HSE06 hybrid DFT run on D022 InPd3, Pb_{In}, 1 in 8 finished: N(E) within ~0.4 eV of EF = 0.284 states/eV per atom
HSE06 hybrid DFT run on Al2NbRu3 in P4/mmm, No. 123, V_{Nb}^0, 24-atom cell (remark: doubtful) finished: N(E) within ~0.4 eV of EF = 0.500 states/eV per atom